Computed values

Within r²SCAN+rVV10, SSb2Se2 (space group R-3m, no. 166) is found to have a step in the vacuum level across a free layer of 0.00 eV.